DFT results

r²SCAN with a full core hole predicts that the O atom (of those within 4 Å) whose 1s level changes most at an O vacancy (charge 0) in underdense amorphous InGaZnO₄ of density 4.75 g/cm³ (remark: such values missed their lab check; a learned potential made the glass; some sites aren't minima in HSE06; some sites include a lasting rearrangement of the glass) has a site-averaged O K-edge XANES onset energy (15 sites, 0.25 Mb cross-section criterion, 1 eV broadening, energy scale aligned with the measured ZnO peak) of 531.54 eV, a lowest site-resolved O K-edge NEXAFS onset (15 sites, threshold of 0.25 Mb, spectra broadened by 1 eV and calibrated to the experimental peak of ZnO) of 530.73 eV, a maximum O K-edge absorption onset over 15 sites (cross-section threshold 0.25 Mb, 1 eV broadening, calibrated to the measured ZnO peak) of 532.12 eV, a spread (1 s.d.) of the X-ray absorption onset at the oxygen K edge among 15 sites of 0.38 eV, an O K-edge absorption onset averaged over the 3 sites bonded to 2 In and 1 Ga (0.25 Mb threshold, 1 eV broadening, calibrated to the measured ZnO peak) of 531.65 eV and an O K-edge XAS onset energy averaged over the 4 sites coordinated by 1 In, 1 Ga and 1 Zn (at a cross section of 0.25 Mb, broadened by 1 eV, aligned to the experimental ZnO peak) of 531.24 eV.